Simulation summary

Within transition-state theory on rev-vdW-DF2//r²SCAN+rVV10, MoCl5 adsorbed on 0.25 ML O(hcp)/Ru(0001) in the (2×2) phase (at a gas pressure of 10 Pa, in a 1.01 nm² simulation cell) (remark: not checked against measurements) is found to have a common logarithm of the fraction of sites occupied by the intact molecule at equilibrium at 250 °C, disregarding reactions of 0.0.
HfCl4 adsorbed on a full inhibitor layer of butanethiol (bound by BuSH → C4H9S* + ½ H2; 5.7 per nm²) on bare Ir(111) (1.59 nm² cell, gas at 10 Pa) was studied in transition-state theory on rev-vdW-DF2//r²SCAN+rVV10 (remark: not checked against measurements; with estimated vibrations), where its common logarithm of the fraction of sites occupied by the intact molecule at equilibrium at 250 °C, disregarding reactions equals -11.3.
MoO2Cl2 adsorbed on a full inhibitor layer of CF3C2H4SH (bound by CF3C2H4SH → C3H4SF3* + ½ H2; 5.6 per nm²) on clean TiN(100) surface (at a gas pressure of 10 Pa, in a 1.78 nm² simulation cell) was studied in transition-state theory on r²SCAN+rVV10 (remark: not checked against measurements; its electronic state is in doubt; with estimated vibrations), where its common logarithm of the fraction of sites occupied by the intact molecule at equilibrium at 400 °C, disregarding reactions equals -11.0.
MoCl5 adsorbed on Cl-terminated Si(100)-(2×1), one Cl per surface dimer atom (at a gas pressure of 10 Pa, in a 1.18 nm² simulation cell) was studied in transition-state theory on rev-vdW-DF2//r²SCAN+rVV10 (remark: not checked against measurements), where its common logarithm of the fraction of sites occupied by the intact molecule at equilibrium at 250 °C, disregarding reactions equals -10.0.
HfCl4 adsorbed on a full inhibitor layer of (dimethylamino)trimethylsilane (bound by SiMe3(NMe2) + H* → SiC3H9* + C2H7N; 2.3 per nm²), less one molecule per cell, on hydroxylated rutile-type SnO₂(110) with 4.7 μ1-OH and 4.7 μ2-OH per nm² (at a gas pressure of 10 Pa, in a 1.29 nm² simulation cell) was studied in transition-state theory on optB88-vdW//r²SCAN+rVV10 (remark: not checked against measurements; sensitive to the slab's thickness; with estimated vibrations), where its common logarithm of the fraction of sites occupied by the intact molecule at equilibrium at 250 °C, disregarding reactions equals 0.0.
Within transition-state theory on HSE06-D3(BJ)//r²SCAN+rVV10, H2O adsorbed on a full inhibitor layer of ethanol (bound by EtOH + OH* → C2H5O* + H2O; 3.4 per nm²) on amorphous MoO3 with 4.1 OH per nm² (a model of molybdenum's native oxide) (1.46 nm² cell, gas at 10 Pa) (remark: r2SCAN+rVV10 missed its lab check on layers' densities and losses; one patch of a glass that a learned potential made) is found to have a common logarithm of the fraction of sites occupied by the intact molecule at equilibrium at 250 °C, disregarding reactions of -12.0.
H2 adsorbed on amorphous Al2O3 with 7.2 OH per nm², carrying the product of O-H* + Ru(acac)2(CO)2 → O-Ru(acac)(CO)2* + Hacac (at a gas pressure of 10 Pa, in a 2.22 nm² simulation cell) was studied in transition-state theory on r²SCAN+rVV10 (remark: not checked against measurements; one patch of a glass that a learned potential made; the slab has a lower form), where its common logarithm of the fraction of sites occupied by the intact molecule at equilibrium at 250 °C, disregarding reactions equals -3.8.
Within transition-state theory on r²SCAN+rVV10, tris(acetylacetonato)ruthenium adsorbed on hydroxylated monoclinic ZrO₂ (1̄11) surface with a bridging OH density of 4.5 nm⁻² (at a gas pressure of 10 Pa, in a 1.33 nm² simulation cell) (remark: not checked against measurements; a lower, reacted state exists) is found to have a common logarithm of the fraction of sites occupied by the intact molecule at equilibrium at 250 °C, disregarding reactions of -4.5.
Within transition-state theory on r²SCAN+rVV10, tris(tert-butoxy)(hydroxy)silane adsorbed on a full inhibitor layer of (dimethylamino)trimethylsilane (bound by SiMe3(NMe2) → SiC5H14N* + ½ H2; 2.0 per nm²), less one molecule per cell, on clean molybdenum (110) surface (at a gas pressure of 10 Pa, in a 1.54 nm² simulation cell) (remark: not checked against measurements; with estimated vibrations) is found to have a common logarithm of the fraction of sites occupied by the intact molecule at equilibrium at 250 °C, disregarding reactions of -3.4.
Within transition-state theory on rev-vdW-DF2//r²SCAN+rVV10, tricarbonyl(trimethylenemethane)ruthenium adsorbed on a full inhibitor layer of 1,2-ethanedithiol (bound by ethanedithiol + NH2* → C2H5S2* + NH3; 3.4 per nm²), less one molecule per cell, on a-Si₃N₄ slab terminated by NH₂ (4.3 nm⁻²) and NH (4.3 nm⁻²) (at a gas pressure of 10 Pa, in a 1.16 nm² simulation cell) (remark: not checked against measurements; one patch of a glass that a learned potential made; the reference layer relaxed to a lower form; the slab has a lower form; with estimated vibrations) is found to have a common logarithm of the fraction of sites occupied by the intact molecule at equilibrium at 250 °C, disregarding reactions of -7.8.
Within transition-state theory on rev-vdW-DF2//r²SCAN+rVV10, HfCl4 adsorbed on a full inhibitor layer of pinacolborane (bound by HBpin + H* → BC6H12O2* + H2; 3.3 per nm²), less one molecule per cell, on amorphous HfO₂ with 6.7 OH per 100 Å² of surface (at a gas pressure of 10 Pa, in a 1.19 nm² simulation cell) (remark: not checked against measurements; it binds more strongly between the inhibitors; one patch of a glass that a learned potential made; with estimated vibrations) is found to have a common logarithm of the fraction of sites occupied by the intact molecule at equilibrium at 250 °C, disregarding reactions of -8.4.
Within transition-state theory on r²SCAN+rVV10, tetrakis(dimethylamido)hafnium adsorbed on a full inhibitor layer of (dimethylamino)dimethyl(octyl)silane (bound by SiMe2(nOct)(NMe2) + H* → SiC10H23* + C2H7N; 2.8 per nm²), less one molecule per cell, on amorphous SiO₂ with 4.1 OH per 100 Å² of surface (at a gas pressure of 10 Pa, in a 1.45 nm² simulation cell) (remark: not checked against measurements; a better pose may have been missed; one patch of a glass that a learned potential made; the reference layer relaxed to a lower form; the slab has a lower form; with estimated vibrations) is found to have a common logarithm of the fraction of sites occupied by the intact molecule at equilibrium at 250 °C, disregarding reactions of -7.8.
HfI4 adsorbed on a full inhibitor layer of butylphosphonic acid (bound by BuPO3H2 → PC4H10O3* + ½ H2; 5.4 per nm²), less one molecule per cell, on clean copper (111) surface (at a gas pressure of 10 Pa, in a 1.48 nm² simulation cell) was studied in transition-state theory on optB88-vdW//r²SCAN+rVV10 (remark: not checked against measurements; the reference layer relaxed to a lower form; with estimated vibrations), where its common logarithm of the fraction of sites occupied by the intact molecule at equilibrium at 250 °C, disregarding reactions equals -9.8.
H2O adsorbed on a full inhibitor layer of pyridine (bound by pyridine → C5H4N* + H*; 3.8 per nm²) on clean C54-TiSi₂(001) (at a gas pressure of 10 Pa, in a 1.57 nm² simulation cell) was studied in transition-state theory on r²SCAN+rVV10 (remark: this method missed its lab check on layers' densities and losses; the slab has a lower form), where its common logarithm of the fraction of sites occupied by the intact molecule at equilibrium at 250 °C, disregarding reactions equals -8.3.
Bis(ethylcyclopentadienyl)ruthenium adsorbed on a full inhibitor layer of aniline (bound by aniline → C6H6N* + H*; 2.7 per nm²), less one molecule per cell, on bare NiSi(010) surface, indexed in Pnma with b as the shortest axis (at a gas pressure of 10 Pa, in a 1.13 nm² simulation cell) was studied in transition-state theory on rev-vdW-DF2//r²SCAN+rVV10 (remark: not checked against measurements; crowded by its periodic images; the slab has a lower form; with estimated vibrations), where its common logarithm of the fraction of sites occupied by the intact molecule at equilibrium at 250 °C, disregarding reactions equals -4.1.
Within transition-state theory on rev-vdW-DF2//r²SCAN+rVV10, tricarbonyl(trimethylenemethane)ruthenium adsorbed on a full inhibitor layer of (dimethylamino)trimethylsilane (bound by SiMe3(NMe2) → SiC3H9* + C2H6N*; 1.2 per nm²), less one molecule per cell, on 0.50 ML O/W(110) in the (2×1) phase (3-fold hollow sites) (at a gas pressure of 10 Pa, in a 1.70 nm² simulation cell) (remark: not checked against measurements; with estimated vibrations) is found to have a common logarithm of the fraction of sites occupied by the intact molecule at equilibrium at 250 °C, disregarding reactions of -8.1.
MoCl5 adsorbed on Co(0001), with a full layer of H in fcc hollows (0.84 nm² cell, gas at 10 Pa) was studied in transition-state theory on r²SCAN+rVV10 (remark: not checked against measurements; a structure isn't fully relaxed; another reaction may be faster; the adsorbed molecule has a nearly broken bond), where its common logarithm of the fraction of sites occupied by the intact molecule at equilibrium at 250 °C, disregarding reactions equals -4.8.
Within transition-state theory on rev-vdW-DF2//r²SCAN+rVV10, tetrakis(dimethylamido)hafnium adsorbed on a full inhibitor layer of butylphosphonic acid (bound by BuPO3H2 + OH* → PC4H10O3* + H2O; 1.4 per nm²), less one molecule per cell, on model native oxide of W: a-WO₃, 4.1 OH nm⁻² (at a gas pressure of 10 Pa, in a 1.46 nm² simulation cell) (remark: not checked against measurements; one patch of a glass that a learned potential made; with estimated vibrations) is found to have a common logarithm of the fraction of sites occupied by the intact molecule at equilibrium at 250 °C, disregarding reactions of -8.7.